Ta-O bond breaking by H2O in the water-solvated TaO(OH)2-OTaO(OH)2 cluster model of Ta2O5, 2 further explicit waters, in pure water, hydrolysis / ωB97M-V/SMD//B3LYP-D4 (remark: this method missed its lab check; in ωB97M-V/SMD it lies below a neighboring minimum, so is no barrier from that side; includes the metal's uptake of water; the metal may hold too few waters; forms with a further bridge, which can be much lower, were left out) / Gibbs energy of activation Δ‡G from separated reactants (tantalum–oxygen bond cleavage, T = 25 °C) -18.0 kJ mol⁻¹
oxidation of GeH(SiH3)2–SiH3 (SiGe model cluster) at the Ge–Si bond by CH3COOOH(aq), 3 further explicit waters, etchant at 1 mol/L, one-step oxidation / ωB97M-V/C-PCM//B3LYP-D4 (remark: this method missed its lab check) / ΔG‡ relative to separated reactants for Ge-O bond formation, Si-O bond formation, Ge-Si bond breaking, O-O bond breaking and 4 H transfers, 25 °C 121.5 kJ mol⁻¹
reaction of aqueous OH⁻ with Si(SiH3)3-Cl (a cluster model of Si after halogen etching) that breaks the Si-Cl bond, 2 further explicit waters, etchant at 1 mol/L, direct path with no adduct / DLPNO-CCSD(T)/CBS//B3LYP-D4 plus ωB97M-V/SMD solvation (remark: this method missed its lab check; no saddle was found, so a constrained structure stands in for it) / Gibbs energy at 25 °C of the activated complex (forming Si···O, breaking Si···Cl, transfer of H) minus that of the isolated reactants 37.3 kJ mol⁻¹
oxidation of the Ge-H bond of GeH2(SiH3)-H (SiGe cluster model) by H2O2(aq) with HF(aq), 3 further explicit waters, etchant at 1 mol/L, its parts already together, one-step oxidation / ωB97M-V/C-PCM//B3LYP-D4 (remark: this method missed its lab check; probably too high, as this functional overestimates saddles with a long O-O bond) / Gibbs free energy of activation from the separated reactants, Ge–O and H–O forming, Ge–H and O–O breaking, H transferred, T = 25 °C 161.2 kJ mol⁻¹